CuPt-ordered InP0.5As0.5, (11-20)-oriented surface, 6.3 Å thin film | HSE06@PBE | ionisation energy: 5.4 eV
Mg3H4Si2O9 (P31m), sheet, 2 layers | HSE06+D3 (remark: doubtful) | ionisation energy: 1.5 eV
MgBeSn2As4 (I-4), (100)-oriented surface, 14.4 Å thin film | HISS | ionisation energy: 5.1 eV
BaIn2Te4 (I422), (100) surface, 4.2 Å film | HISS | ionisation energy: 6.2 eV
Sr2MgS3 (P-3m1), (10-10)-oriented surface, 10.5 Å thin film | r²SCAN+D3(BJ) | ionisation energy: 4.5 eV
vacancy-ordered double perovskite potassium hexachlorotitanate(IV), (111)-oriented surface, 11.2 Å thin film | PBEsol | ionisation energy: 6.7 eV
anticotunnite dilithium sulfide, (010)-oriented surface, 5.6 Å thin film | r2SCAN | ionisation energy: 5.4 eV
NiBi2F8, sheet | BEEF-vdW | ionisation energy: 7.7 eV
Ba2InO3Br (P4/nmm), (100)-oriented surface, 6.4 Å thin film | N12-SX | ionisation energy: 5.0 eV
uranium difluoride dioxide (R-3m), two-dimensional crystal, 4-layer stack | r²SCAN+rVV10+SOC | ionisation energy: 9.0 eV
CsKAgSb (Ama2), (110)-oriented surface, 12.8 Å thin film | r2SCAN | ionisation energy: 2.7 eV
AlSiP3 (Pnma), (001)-oriented surface, 12.1 Å thin film | HSE03 | ionisation energy: 5.4 eV
MgAgInSe3 (Cm), (010) surface, 6.4 Å film | optB88-vdW | ionisation energy: 5.6 eV
CdHg2Te3 (I-4m2), (100)-oriented surface, 4.6 Å thin film | r2SCAN | ionisation energy: 5.3 eV
Al3AsSb2 (P63mc), (10-10) surface, 3.7 Å film | rSCAN | ionisation energy: 5.4 eV
Mg2CuInS4 (I-42m), (100)-oriented surface, 11.2 Å thin film | r2SCAN | ionisation energy: 5.1 eV